Simulation summary

Formula  System  Method  Remark  Result
SiOCH, modeled as methylated amorphous SiO₂ with 2.8 Si-CH₃ and 1.4 OH per nm²  (1,3-cyclohexadiene)(methylcyclopentadienyl)iridium adsorbed on a full inhibitor layer of (dimethylamino)trimethylsilane (bound by SiMe3(NMe2) + H* → SiC3H9* + C2H7N; 0.7 per nm²), 1.45 nm² surface unit cell, gas-phase pressure of 10 Pa  transition-state theory on ωB97M-V//r2SCAN+rVV10  not checked against measurements; one patch of a glass that a learned potential made; the slab may have a lower form; with estimated vibrations  log10 θeq of the intact molecule at 250 °C, neglecting reactions -8.0
amorphous Al₂O₃ at an OH density of 7.2 per nm² with adsorbed Ru(chd)(CO)₂*, formed by loss of CO from Ru(chd)(CO)₃  H2 adsorbed, 1.11 nm² surface unit cell, gas-phase pressure of 10 Pa  transition-state theory on r2SCAN+rVV10  not checked against measurements; one patch of a glass that a learned potential made; the slab has a lower form  log10 θeq of the intact molecule at 250 °C, neglecting reactions -7.8
Si(100)-2×1:H, with a single H on every dimer atom  H2 adsorbed on a full inhibitor layer of butylphosphonic acid (bound by BuPO3H2 + H* → PC4H10O3* + H2; 5.1 per nm²), 1.18 nm² surface unit cell, gas-phase pressure of 10 Pa  transition-state theory on HSE06-D3(BJ)//r2SCAN+rVV10  r2SCAN+rVV10 missed its lab check on layers' densities and losses  log10 θeq of the intact molecule at 250 °C, neglecting reactions -7.0
clean (111) surface of copper  tricarbonyl(trimethylenemethane)ruthenium adsorbed on a full inhibitor layer of 1,2,4-triazole (bound by triazole → C2H2N3* + ½ H2; 5.4 per nm²), 1.48 nm² surface unit cell, gas-phase pressure of 10 Pa  transition-state theory on r2SCAN+rVV10  not checked against measurements; with estimated vibrations  log10 θeq of the intact molecule at 250 °C, neglecting reactions -10.1
amorphous HfO₂ with 6.7 OH per 100 Å² of surface  HfCl4 adsorbed on a full inhibitor layer of butyl(dimethylamino)dimethylsilane (bound by SiMe2(nBu)(NMe2) + H* → SiC6H15* + C2H7N; 2.5 per nm²), less one molecule per cell,, 1.19 nm² surface unit cell, gas-phase pressure of 10 Pa  transition-state theory on optB88-vdW//r2SCAN+rVV10  not checked against measurements; one patch of a glass that a learned potential made; with estimated vibrations  log10 θeq of the intact molecule at 250 °C, neglecting reactions 0.0
clean (100) surface of TiN  tricarbonyl(trimethylenemethane)ruthenium adsorbed on a full inhibitor layer of butanoic acid (bound by nPrCOOH → C4H7O2* + ½ H2; 5.6 per nm²), less one molecule per cell,, 1.78 nm² surface unit cell, gas-phase pressure of 10 Pa  transition-state theory on optB88-vdW//r2SCAN+rVV10  not checked against measurements; its electronic state is in doubt; with estimated vibrations  log10 θeq of the intact molecule at 250 °C, neglecting reactions -9.2
amorphous InGaZnO4 with 6.9 OH per nm²  MoF6 adsorbed, 1.16 nm² cell, gas at 10 Pa  transition-state theory on optB88-vdW//r2SCAN+rVV10  not checked against measurements; a lower, reacted state exists; includes a rearrangement of the surface; one patch of a glass that a learned potential made; the slab has a lower form  log10 θeq of the intact molecule at 250 °C, neglecting reactions 0.0
clean (111) surface of platinum  MoO2Cl2 adsorbed on a full inhibitor layer of pyridine (bound by pyridine → C5H4N* + ½ H2; 4.2 per nm²), less one molecule per cell,, 1.67 nm² surface unit cell, gas-phase pressure of 10 Pa  transition-state theory on r2SCAN+rVV10  not checked against measurements; with estimated vibrations  log10 θeq of the intact molecule at 400 °C, neglecting reactions -1.2
clean (110) surface of tungsten  isopropoxodimethylaluminium adsorbed on a full inhibitor layer of aniline (bound by aniline → C6H6N* + ½ H2; 2.7 per nm²), 1.48 nm² surface unit cell, gas-phase pressure of 10 Pa  transition-state theory on r2SCAN+rVV10  not checked against measurements; with estimated vibrations  log10 θeq of the intact molecule at 250 °C, neglecting reactions -2.4
a-Si₃N₄ with an areal density of 4.3 per nm² for NH₂ and 4.3 per nm² for NH  bis(ethylcyclopentadienyl)ruthenium adsorbed on a full inhibitor layer of 1,2-ethanedithiol (bound by ethanedithiol + NH2* → C2H5S2* + NH3; 3.4 per nm²), less one molecule per cell,, 1.16 nm² surface unit cell, gas-phase pressure of 10 Pa  transition-state theory on ωB97M-V//r2SCAN+rVV10  not checked against measurements; one patch of a glass that a learned potential made; the reference layer relaxed to a lower form; the slab has a lower form; with estimated vibrations  log10 θeq of the intact molecule at 250 °C, neglecting reactions -5.9
clean (0001) surface of ruthenium  tetrakis(dimethylamido)hafnium adsorbed on a full inhibitor layer of butyltrihydroxysilane (bound by Si(nBu)(OH)3 → SiC4H11O3* + ½ H2; 5.1 per nm²), 1.57 nm² surface unit cell, gas-phase pressure of 10 Pa  transition-state theory on r2SCAN+rVV10  not checked against measurements; with estimated vibrations  log10 θeq of the intact molecule at 250 °C, neglecting reactions -9.6
hexagonal-phase La₂O₃(0001) hydroxylated to 10.0 OH groups/nm²  HfCl4 adsorbed on a full inhibitor layer of butanethiol (bound by BuSH + OH* → C4H9S* + H2O; 5.8 per nm²), less one molecule per cell,, 1.20 nm² surface unit cell, gas-phase pressure of 10 Pa  transition-state theory on ωB97M-V//r2SCAN+rVV10  not checked against measurements; the slab has a lower form; the surface has many forms, and lower ones may exist; with estimated vibrations  log10 θeq of the intact molecule at 250 °C, neglecting reactions -7.2
clean (111) surface of rhodium  HfCl4 adsorbed on a full inhibitor layer of (dimethylamino)trimethylsilane (bound by SiMe3(NMe2) → SiC5H14N* + ½ H2; 2.0 per nm²), less one molecule per cell,, 0.99 nm² surface unit cell, gas-phase pressure of 10 Pa  transition-state theory on optB88-vdW//r2SCAN+rVV10  not checked against measurements; its electronic state is in doubt; r2SCAN+rVV10's magnetism here may be an artefact; with estimated vibrations  log10 θeq of the intact molecule at 250 °C, neglecting reactions 0.0
bare C54-TiSi2(001)  dimethylbis(methylcyclopentadienyl)hafnium adsorbed, 1.57 nm² cell, gas at 10 Pa  transition-state theory on optB88-vdW//r2SCAN+rVV10  not checked against measurements; includes a rearrangement of the surface; the slab has a lower form  log10 θeq of the intact molecule at 250 °C, neglecting reactions 0.0
bare CoSi2(111), ending in a Si-Co-Si trilayer  tetrakis(dimethylamido)hafnium adsorbed on a full inhibitor layer of butanethiol (bound by BuSH → C4H9S* + H*; 3.6 per nm²), 1.10 nm² cell, gas at 10 Pa  transition-state theory on r2SCAN+rVV10  not checked against measurements; with estimated vibrations  log10 θeq of the intact molecule at 250 °C, neglecting reactions -7.9
bare Mo(110)  Mo(CO)6 adsorbed on a full inhibitor layer of 3-hexyne (bound by hexyne → C6H9* + ½ H2; 3.3 per nm²), 1.54 nm² cell, gas at 10 Pa  transition-state theory on r2SCAN+rVV10  not checked against measurements; with estimated vibrations  log10 θeq of the intact molecule at 250 °C, neglecting reactions -8.7
amorphous MoO3 with 4.1 OH per nm² (a model of molybdenum's native oxide), carrying the product of O-H* + Ru(C6H6)(chd) → O-Ru(C6H6)(chd·H)*  H2 adsorbed, 1.46 nm² surface unit cell, gas-phase pressure of 10 Pa  transition-state theory on optB88-vdW//r2SCAN+rVV10  not checked against measurements; one patch of a glass that a learned potential made; the precursor's own reaction is doubtful  log10 θeq of the intact molecule at 250 °C, neglecting reactions -7.8
Ge(100)-(2×1), with one H on each dimer atom  bis(ethylcyclopentadienyl)ruthenium adsorbed, 1.28 nm² cell, gas at 10 Pa  transition-state theory on r2SCAN+rVV10  not checked against measurements  log10 θeq of the intact molecule at 250 °C, neglecting reactions -7.8
Cu₂O(100) with 5.6 bridging OH/nm² (model of native copper oxide)  bis(acetylacetonato)dioxomolybdenum adsorbed, 1.43 nm² surface unit cell, gas-phase pressure of 10 Pa  transition-state theory on optB88-vdW//r2SCAN+rVV10  not checked against measurements; crowded by its periodic images  log10 θeq of the intact molecule at 250 °C, neglecting reactions -3.0
bare cubic TaN(100), distorted  ethanol adsorbed, 1.54 nm² cell, gas at 10 Pa  transition-state theory on r2SCAN+rVV10  not checked against measurements; a structure isn't fully relaxed; the ideal slab's distortion is peculiar to this cell  log10 θeq of the intact molecule at 250 °C, neglecting reactions -1.0